Ba₂Hf₃O₈ (C2/m, #12), neutral O vacancy defect (Vac_O), O-rich regime; DFT (r2SCAN); ΔEf 6.81 eV